{"formula": "SrAuP", "sg": "I41md", "case": "(100) surface, 6.4 Å film", "xc": "r2SCAN+D3(BJ)", "surface energy [J/m2]": 1.2}
{"formula": "Au₃AgSn₂", "sg": "Cmcm", "case": "(100) facet, slab thickness = 12.0 Å", "xc": "PET-MAD-S 1.6 (machine-learned potential)", "remark": "doubtful: the cells may differ in a second way, such as a distortion that only some of them made, so their differences needn't come from the stated change", "surface energy [J/m2]": 0.6}
{"formula": "Ti₂CuAl", "sg": "P2₁/m", "case": "(001) facet, slab thickness = 15.0 Å", "xc": "r2SCAN meta-GGA", "surface energy [J/m2]": 2.6}
{"formula": "Y₂Zn₆Ge₃", "sg": "P6̄2m", "case": "(101̄0) facet, slab thickness = 12.9 Å", "xc": "DFT (PBEsol)", "surface energy [J/m2]": 1.2}
{"formula": "BaPt₂Zn₂", "sg": "I4/mmm", "case": "(100) facet, slab thickness = 4.3 Å", "xc": "r2SCAN+SOC", "surface energy [J/m2]": 0.9}
{"formula": "TaCoCuAl", "sg": "P4mm", "case": "(110) facet, slab thickness = 4.0 Å", "xc": "MACE-MPA-0 (machine-learned potential)", "surface energy [J/m2]": 1.8}
{"formula": "Ru₂PtAl₃", "sg": "Cmmm", "case": "(010) facet, slab thickness = 12.6 Å", "xc": "DFT-LDA", "remark": "doubtful: it includes the strain energy of another functional's geometry", "surface energy [J/m2]": 2.7}
{"formula": "Cu₂AsCl", "sg": "P3m1", "case": "(112̄0) facet, slab thickness = 6.6 Å", "xc": "DFT (PBEsol)", "surface energy [J/m2]": 0.1}